Within r2SCAN, Sc3Co in Immm is found to have a V/N of 20 A^3/atom.